crystal  space group  system  method  remark  result  expt.
TiVGe4  F222  -0.8% (001) biaxial strain  PBEsol  -  unit-cell edge length a 4.865 angstrom; b-axis length 8.350 angstrom; lattice parameter c 8.692 angstrom; density 7.324 g/cm3; ⟨d_NN⟩ 2.585 angstrom; shortest V–neighbor distance in the first coordination shell 2.588 angstrom  -
ordered Zr0.5Ti0.5O2  I41/amd  -  PBE  -  unit-cell edge length a 6.848 angstrom; lattice parameter c 6.428 angstrom; density 4.474 g/cm3; ⟨d_NN⟩ 1.864 angstrom; shortest Ti–neighbor distance in the first coordination shell 1.812 angstrom; maximum first-shell bond length around titanium 1.812 angstrom  Zr0.5Ti0.5O2 (orthorhombic, Pbcn): density 5.15 g/cm³ (theoretical density from unit cell)
ordered Sn0.3Si0.7  R3m  -3% (0001) biaxial strain  PBEsol  doubtful  density of states within about 0.2 eV of the Fermi energy 0.115 states/eV per atom  -
Tl2SrPbI6  C2/m  under biaxial strain of -4.5% in the (001) plane, other dimensions fixed  PBEsol  doubtful  hole conductivity effective mass (directional harmonic mean) 0.446 m0  -
WMo2N3  C2/m  -  PET-MAD-S 1.6 (machine-learned potential)  -  E_f -0.45 eV/atom  -
BiTaS4  P-6m2  -  PBEsol  -  density of states within about 0.2 eV of the Fermi energy 0.735 states/eV per atom  -
W2MoGeSi5  Cm  under biaxial strain of +1.5% in the (001) plane, other dimensions fixed  PET-OMAD-S (machine-learned potential)  -  elastic strain energy 9.281 meV atom⁻¹; direction-averaged in-plane stress σ_ip (positive for tension) 7.036 GPa  -
ordered Sn0.5Ge0.5  Pmna  +1% (001) biaxial strain  PET-OMAD-S (machine-learned potential)  -  elastic strain energy 1.129 meV atom⁻¹; direction-averaged in-plane stress σ_ip (positive for tension) 0.625 GPa  -
In2Sb2STe5  -  sheet, on the lattice of Bi2Sb2STe5  r2SCAN+D3(BJ)  doubtful  valence band maximum below the vacuum level 5.68 eV  -
Ge2Sc2S5  -  2D slab  PET-OMAD-S (machine-learned potential)  -  average in-plane Young's modulus Y_2D 130.2 N/m  -
MoSSe  -  sheet, on the lattice of GeSSe  PBE  doubtful  density of states within about 0.2 eV of the Fermi energy 0.399 states/eV per atom  -
NaInTe2  I4/mcm  at 1 GPa  r2SCAN  -  CBM effective mass 0.24 m0  -